Simulation summary

tetragonal ZnPb₂SeTe₂ [No. 107] by DFT (r2SCAN) (remark: doubtful) -> near-Fermi-level density of states (DOS, window half-width ≈ 0.2 eV) 0.067 states/eV per atom
cubic NiMoRuCu [No. 216] by DFT (PBEsol) (remark: doubtful) -> near-Fermi-level density of states (DOS, window half-width ≈ 0.2 eV) 1.102 states/eV per atom
cubic scandium monoarsenide [No. 225], at the lattice parameters of ScSb by DFT (LDA) -> near-Fermi-level density of states (DOS, window half-width ≈ 0.2 eV) 0.140 states/eV per atom, modulus of rigidity (Hill average) 35.14 GPa, Hill-averaged Young's modulus 80.32 GPa, single-crystal elastic constant C11 75.14 GPa, single-crystal elastic constant C12 18.67 GPa, single-crystal elastic constant C44 40.67 GPa
monoclinic FeMnGe₂ [No. 4] by DFT (LDA) -> near-Fermi-level density of states (DOS, window half-width ≈ 0.2 eV) 0.877 states/eV per atom, near-EF spin polarization -46.80 %, largest local spin magnetic moment μ_spin 1.845 μB